First-principles data

According to r2SCAN+rVV10, one Ar atom on free-standing graphene with a divacancy whose 4 rim atoms are replaced by N (at the saddle point for passage through the sheet) has a distance to the membrane center plane of 0.00 Å, a lateral dist. to defect center of 0.00 Å, a partial charge on Ar (Bader) of 0.11 e, a minimum guest-to-sheet argon–nitrogen distance r_min of 2.29 Å, a pore widening, taken as the average in-plane shift of the nearest atoms away from the guest of 0.17 Å and a maximum displacement of the membrane atoms of 0.81 Å.
According to rev-vdW-DF2, an ordered monolayer of the phosphonic acid C12H27O3P (R-PO(OH)2 → RPO3H* + ½ H2, R = dodecyl) on bare Ta(110) (5.21 molecules per nm², 2 per cell) has a no. of gauche bonds in tails of 0 per cell, a mean number of adsorbate–substrate bonds of 2.5 per molecule and an avg. bond length, adsorbate O to substrate Ta of 2.22 Å.